Computed values

With transition-state theory on r2SCAN+rVV10, we obtain for the reaction O-H* + Ru(EtCp)2 → O-Ru(EtCp)* + EtCpH (Ru(EtCp)2 = bis(ethylcyclopentadienyl)ruthenium) at a full inhibitor layer of (dimethylamino)trimethylsilane (bound by SiMe3(NMe2) + H* → SiC3H9* + C2H7N; 2.5 per nm²) on disordered RuO₂ adlayer on Ru(0001) with surface OH coverage of 3.8 per nm² (model of native RuOx on Ru) (cell footprint 1.57 nm², gas pressure set to 10 Pa) (remark: not checked against measurements; a lower path may exist; a surface atom is drawn up, over an unknown barrier; an unconfirmed saddle; one patch of a glass that a learned potential made; with estimated vibrations) a log10 of the net rate per site in s⁻¹ at 150 °C, ignoring competing reactions of -33.7, a log10 of the net rate per site in s⁻¹ at 250 °C, ignoring competing reactions of -27.6 and a log10 of the net rate per site in s⁻¹ at 350 °C, ignoring competing reactions of -23.5.
Calculations on the dissociation of TaHCl₄⁻ into TaCl₄⁻ and H in the gas phase with ωB97M-V//ωB97X-D3(BJ) (remark: not checked against measurements; a ground state's spin is unsure) yield a dissociation energy at 0 K of 2.77 eV.
With r2SCAN+rVV10//rev-vdW-DF2, we obtain for the surface reaction HI(ads) + O(ads) → OH(ads) + I(ads) on Si-terminated IrSi(011) (b < a < c setting) (remark: not checked against measurements) a reaction energy with each species adsorbed separately of -2.68 eV.
Calculations on an unsupported 1.78-nm-thick nanosheet with (111) faces, made of iridium [Fm3̄m, cubic] (8 layers of atoms, upper face decorated with ordered nitrogen adatoms at an areal density of 7.8 nm⁻²) with r2SCAN (remark: the adsorbed layer is unstable against desorbing as molecules) yield a geometry-optimised interlayer separation (layers 1 and 2 from the top) of 2.323 Å, a geometry-optimised interlayer separation (layers 2 and 3 from the top) of 2.195 Å and a geometry-optimised interlayer separation (layers 3 and 4 from the top) of 2.229 Å.
Calculations on the reaction CH3OH* → CH3O* + H* on Mo(110) precovered with 2.7 CH2CHCH2 per nm² (1.12 nm² cell) with harmonic transition-state theory on RPBE//rev-vdW-DF2 yield a log10 of the forward rate coefficient in s⁻¹ at 200 °C of 10.5, a log10 of the forward rate coefficient in s⁻¹ at 300 °C of 11.0, a log10 of the forward rate coefficient in s⁻¹ at 400 °C of 11.3 and a common logarithm of the rate constant of the back reaction in s⁻¹ per site, at 300 °C and unit coverages of -0.7.
With r2SCAN+rVV10, we obtain for the reaction Si-O + H2O → Si-OH + H-O of one molecule with one Si-O bond in Si₄O₅N₂ in the amorphous state (before reaction, with the molecule sitting by one 1.62 Å bond taken as typical, where the attacked silicon bonds to 3 O and 1 N and the departing oxygen bridges 2 Si at 124°) (remark: a learned potential made the glass) a net charge on the attacked Si by Bader partitioning of 3.23 e, an AIM charge on the departing oxygen atom of -1.63 e, a QTAIM charge of the molecule's O atom of -1.27 e and a net Bader charge on the transferring H of 0.63 e.
With spin-polarized r2SCAN+rVV10 on geometries relaxed without spin, we obtain for a short-circuited V(001)/PbTiO₃(001)/V(001) capacitor with a tetragonal P4mm film (16 cation planes thick, ending in TiO2 below and PbO above, bcc V strained to fit the film, abrupt single-domain model, at the top electrode) (remark: the same calculation in r2SCAN+rVV10 missed its lab check; the electrode is strained by up to 7.9%; carriers spilled into the film in r2SCAN+rVV10, so barriers and fields reflect a pinned band edge, not the interface; sensitive to the k-mesh; includes any change in the interface's bonding) an electron barrier change ΔΦ_n upon polarization switching (away from the electrode minus toward it) of -0.08 eV.
Calculations on the (30-34) twin boundary in WC-type WC with r2SCAN + Landauer transport (remark: this method missed its lab check on pure metals' clean boundaries; a lower structure may exist) yield a Sharvin-corrected specific resistance of 6.83 fΩ m², a ⟨R⟩, average electron reflection probability of 64.6 % and a Landauer–Büttiker conductance per unit area of 0.09456 ×10¹⁵ S/m².
Calculations on the gas-phase ion-pair formation e⁻ + IrCl(CO)3 → Ir(CO)3⁺ + Cl⁻ + e⁻ with PBE0-D3(BJ)//ωB97X-D3(BJ) (remark: not checked against measurements) yield a minimum energy thermochemically required for the reaction at 0 K of 8.18 eV.
Calculations on [Y(H₂O)₈]^3+ + NH₃ <=> [Y(NH₃)(H₂O)₇]^3+ + H₂O (aqueous) with ωB97M-V/C-PCM//B3LYP-D4 with no outer waters (remark: the same calculation in ωB97M-V/SMD missed its lab check) yield a log10 K_assoc at T = 25 °C of 1.4.
Calculations on an ordered monolayer of the amine C4H11N (R-NH2 → RNH2*, R = butyl) on bare W(110) (4.72 molecules per nm², 1 per cell) with rev-vdW-DF2 (remark: this kind of calculation missed its lab check) yield a molecular layer thickness, taken as the vertical distance from the uncoated surface's top atom to the layer's top atom, H not counted of 6.9 Å.
With ωB97M-V/C-PCM//B3LYP-D4, we obtain for the reaction of Hf(OH)₃–OHf(OH)₃ (model compound for HfO₂) with HF and the H₃O⁺ ion that cleaves the Hf–O linkage in water (via initial addition of the incoming ligand to the metal, 1 M etchant as a preformed complex, 3 added explicit waters) (remark: this method missed its lab check; the change with temperature is unreliable; the metal has fewer neighbors than in many solids, so may react far more easily than its film; the metal may hold too few waters; ωB97M-V's barriers on metals are below measured ones; forms with a further bridge, which can be much lower, were left out) a log10(k_Eyring/s⁻¹) per bond at 80 °C with 1 mol/L pre-associated etchant of 0.2.